DFT results

When the aqueous cleavage of the Si-N bond of Si(OSiH3)2(OH)-NHSiH3 (a cluster model of silicon oxynitride) by water (3 further explicit waters, in pure water, associative path) is calculated with r2SCAN-D4/SMD//B3LYP-D4 (remark: this method missed its lab check), the Gibbs energy of the reactant complex relative to the separated reactants (25 °C) is 7.1 kJ/mol, the Gibbs energy of the first transition state relative to the separated reactants (Si-O forms, 25 °C) is 48.5 kJ/mol, the Gibbs energy of the first intermediate relative to the separated reactants (adduct, 25 °C) is 45.9 kJ/mol, the Gibbs energy of the second intermediate relative to the separated reactants (adduct, 25 °C) is 67.8 kJ/mol, the Gibbs energy of the third intermediate relative to the separated reactants (adduct, 25 °C) is 19.2 kJ/mol and the Gibbs energy of the product complex relative to the separated reactants (25 °C) is -24.8 kJ/mol. When the point defect Mo_Al in α-alumina (R3̄c, No. 167) (neutral, 3 unpaired electrons, 1e20 defects/cm³) is calculated with PBEsol (partly with r2SCAN force constants) + T-matrix and Boltzmann transport (remark: the same calculation in r2SCAN missed its lab check; leaves out scattering by the defect's spin or reorientation), the mean phonon-defect scattering rate (2 THz) is 0.99 ns⁻¹, the mean phonon-defect scattering rate (3 THz) is 6.6 ns⁻¹, the mean phonon-defect scattering rate (4 THz) is 36 ns⁻¹, the mean phonon-defect scattering rate (6 THz) is 190 ns⁻¹, the mean phonon-defect scattering rate (8 THz) is 100 ns⁻¹ and the mean phonon-defect scattering rate (12 THz) is 110 ns⁻¹. When a C atom (bonded to H and 2 C; one of 5 alike) of intact adsorbed aniline on clean (1̄11)-oriented monoclinic HfO₂ surface (coverage 0.76 per nm²) is calculated with r2SCAN ΔSCF on r2SCAN+rVV10 geometries (remark: not checked against measurements), the core-level C 1s binding-energy shift (relative to C bonded to H and 2 C in gaseous aniline, 1.39 and 1.40 Å from its heavy neighbours) is 0.13 eV, the initial-state part of the C 1s shift (relative to C bonded to H and 2 C in gaseous aniline, 1.39 and 1.40 Å from its heavy neighbours) is 1.27 eV and the final-state (screening) part of the C 1s shift (relative to C bonded to H and 2 C in gaseous aniline, 1.39 and 1.40 Å from its heavy neighbours) is -1.14 eV. When the etch step (*N)2(*NH)Si(NH2) + HF(g) + NH3(g) → (*N)2SiF(NH2)···*NH2 + NH3(g) (HF adding across the Si-N back bond (to *NH), with NH3 as the proton's relay) on β-Si3N4(0001) with 6.0 NH2 and 6.0 NH per nm² (1.50 nm² cell) is calculated with transition-state theory on ωB97M-V//r2SCAN+rVV10 with a CCSD(T) cluster correction (remark: r2SCAN+rVV10 missed its lab check on barriers; a lower path may exist), the log10 of the rate constant of crossing the barrier in s⁻¹ (from the adsorbed state, 25 °C) is -16.3, the log10 of the rate constant of crossing the barrier in s⁻¹ (from the adsorbed state, 250 °C) is -4.5 and the log10 of the rate constant of crossing the barrier in s⁻¹ (from the adsorbed state, 600 °C) is 1.8.